Calculations on a shorted capacitor of polar (Pca21) Hf0.5Zr0.5O2 (001) on Ti-ended TiN(111) and under W(110) (8 cation planes thick, ordered alloy, rock-salt TiN and bcc W strained to fit the film, abrupt single-domain model, polarization counted from cubic fluorite, at the top electrode) with TASK on r2SCAN+rVV10 geometries (remark: the same calculation in r2SCAN+rVV10 missed its lab check; includes any change in the interface's bonding) yield a change in the electron barrier on polarization switching (pointing away from the electrode minus toward it) of -0.70 eV.